Calculated properties

When the (100) surface of SrZnAsF (space group P4/nmm) (ending in SrZnAsF over SrZnAsF, from the bulk band edges) is calculated with r²SCAN, the VBM depth below vacuum is 3.71 eV.
We ran r²SCAN on PtLa₂BaO₅ (110) (space group P4/mbm, no. 127) (outermost layer La, subsurface a half-occupied layer of Ba₂O₂ and 2 O, from the bulk band edges) (remark: The ionisation energy lies outside the usual range, so it may be wrong) and found that its VBM depth below vacuum is 1.60 eV.
When ordered Ba₀.₂₅Sr₀.₂₅Ca₀.₅Se (111) (space group P2/m, no. 10) (outermost layer BaSrCa₂Se₄, subsurface BaSrCa₂Se₄, from the bulk band edges) is calculated with HSE06, the VBM depth below vacuum is 4.96 eV.
When MnKHP₃O₁₀ (110) (space group C2/c, no. 15) (outermost layer a half-occupied layer of MnH, subsurface K, from the bulk band edges) is calculated with HSE06, the VBM depth below vacuum is 7.40 eV.
When Fe₂Cu₂Sr₃O₅S₂ (101) (space group I4/mmm, no. 139) (outermost layer S, subsurface Cu, from the bulk band edges) is calculated with r²SCAN, the VBM depth below vacuum is 3.44 eV.
We ran r²SCAN+U+rVV10 on Cr₂Cs₃Cl₉ (0001) (space group P6₃/mmc, no. 194) (outermost layer Cs, subsurface 3 Cl, from the bulk band edges) and found that its VBM depth below vacuum is 6.78 eV.
We ran r²SCAN on the (100) surface of SrAl2O4 (space group C2) (ending in Sr over 2 O, from the bulk band edges) and found that its VBM depth below vacuum is 5.65 eV.
We ran r²SCAN on ordered Sr₀.₇₅Ca₀.₂₅SnO₃ (010) (space group Pm, no. 6) (outermost layer 2 O, subsurface 2 Sn, from the bulk band edges) and found that its VBM depth below vacuum is 6.37 eV.
When AgZrO₅As (111̄) (space group C2/c, no. 15) (outermost layer Ag, subsurface O, from the bulk band edges) is calculated with r²SCAN, the VBM depth below vacuum is 7.11 eV.
When CrMgO₄ (001) (space group C2/m, no. 12) (outermost layer O, subsurface Cr, from the bulk band edges) is calculated with HSE06, the VBM depth below vacuum is 9.02 eV.
When BiAuCaSr (111) (space group F4̄3m, no. 216) (outermost layer a half-occupied layer of Au, subsurface Sr, from the bulk band edges) is calculated with r²SCAN+rVV10, the VBM depth below vacuum is 2.82 eV.
We ran HSE06 on SnSiO₃ (010) (space group P2/c, no. 13) (outermost layer Sn₂O₂ (out of Sn₂O₆), subsurface 4 O (out of Sn₂O₆) and 2 Si, from the bulk band edges) and found that its VBM depth below vacuum is 6.20 eV.
When the (100) surface of YAlS3 (space group Pnma) (ending in 2 S over Y, from the bulk band edges) is calculated with r²SCAN, the VBM depth below vacuum is 6.35 eV.
When LiIO₃ (100) (space group Pna2₁, no. 33) (outermost layer Li, subsurface O, from the bulk band edges) is calculated with r²SCAN, the VBM depth below vacuum is 6.76 eV.
When Sn₂PtRuNb₂ (101) (space group I4̄2d, no. 122) (outermost layer NbSn, subsurface Pt, NbSn and Ru, from the bulk band edges) is calculated with r²SCAN, the VBM depth below vacuum is 4.70 eV.
We ran r²SCAN on Sc₂Se₃ (103) (space group Fddd, no. 70) (outermost layer Sc₂Se₃, subsurface Sc₂Se₃, from the bulk band edges) and found that its VBM depth below vacuum is 5.47 eV.
We ran HSE06 on GaBe₂CuSe₄ (101) (space group I4̄2m, no. 121) (outermost layer a half-occupied layer of Cu, subsurface Se, from the bulk band edges) and found that its VBM depth below vacuum is 5.80 eV.
We ran HSE06 on RhLaSr₃O₆ (112̄0) (space group R3̄c, no. 167) (outermost layer 2 Sr, subsurface 2 O, from the bulk band edges) and found that its VBM depth below vacuum is 3.69 eV.
We ran r²SCAN+rVV10 on InCuTeS (111̄) (space group Cc, no. 9) (outermost layer Cu, subsurface Te, from the bulk band edges) and found that its VBM depth below vacuum is 5.06 eV.
When Sb₃AsS₆ (010) (space group Pmc2₁, no. 26) (outermost layer S, subsurface As, S, S and Sb, from the bulk band edges) is calculated with r²SCAN+rVV10, the VBM depth below vacuum is 6.46 eV.
When ordered CaZr₀.₅Ti₀.₅N₂ (111) (space group P2/m, no. 10) (outermost layer 2 N, subsurface Ca₂ZrTi, from the bulk band edges) is calculated with HSE06, the VBM depth below vacuum is 3.62 eV.
When Ga₂CaAs₂ (0001) (space group P6₃/mmc, no. 194) (outermost layer Ga, subsurface As, from the bulk band edges) is calculated with r²SCAN, the VBM depth below vacuum is 4.07 eV.
When RhSbO₄ (110) (space group I4₁md, no. 109) (outermost layer 2 O, subsurface RhSb, from the bulk band edges) is calculated with r²SCAN, the VBM depth below vacuum is 6.43 eV.
We ran HSE06 on PbFe₂As₂O₁₀H₂ (001) (space group C2/m, no. 12) (outermost layer a half-occupied layer of PbO₂, subsurface As, from the bulk band edges) and found that its VBM depth below vacuum is 7.61 eV.